| formula | symmetry | functional | colour CIELAB (L*) | colour CIELAB (a*) | colour CIELAB (b*) | colour CIELAB (C*) |
|---|---|---|---|---|---|---|
| orthorhombic K3Hg4 | Immm | r2SCAN meta-GGA | 58 | 19 | 3 | 19 |